{"compound": "CsZn4BiAs2", "space_group": "P4/mmm, #123", "system": "+2% strain applied along the [001] axis", "method": "PBEsol", "density of states within about 0.2 eV of the Fermi level [states/eV per atom]": 0.182, "energy relative to the unstrained cell [meV/atom]": 1.295, "uniaxial stress, positive in tension [GPa]": 0.728}
{"compound": "HgZn3S2Se2", "space_group": "Pm", "method": "PET-MAD-S 1.6 (machine-learned potential)", "lowest optical phonon at the zone centre (negative if imaginary) [cm⁻¹]": 31.01}
{"compound": "Fe3Pt3Sb2As", "space_group": "P-6, #174", "method": "PBEsol+DMFT", "largest lasting moment of a d shell in the paramagnet [μB]": 2.488, "largest instantaneous moment of a d shell [μB]": 2.692}
{"compound": "NbMoRh2Pt2Zn2", "space_group": "C222, #21", "method": "PBEsol", "elastic Debye temperature [K]": 343.5}
{"compound": "Al6P5As", "space_group": "C222, #21", "system": "at 2 GPa", "method": "PET-OMAD-S (machine-learned potential)", "mean lattice thermal conductivity at 300 K [W/(m K)]": 37.97, "mean lattice thermal conductivity at 300 K with a single isotope of each element [W/(m K)]": 37.97}
{"compound": "Lu2NiZn", "space_group": "Amm2, #38", "method": "r²SCAN", "remark": "without LO-TO splitting", "highest zone-center phonon [cm-1]": 187}
{"compound": "InGaY4N6", "space_group": "Cm, #8", "method": "PBEsol", "electron effective mass [m_e]": 0.25}
{"compound": "NiAu4Li", "space_group": "P4/mmm, #123", "method": "SevenNet-l3i5 (machine-learned potential)", "elastic constant C44 [GPa]": 18.60, "Poisson's ratio (Hill average)": 0.427, "longitudinal speed of sound in a polycrystal [km/s]": 2.951, "transverse speed of sound in a polycrystal [km/s]": 1.053, "elastic Debye temperature [K]": 140.6}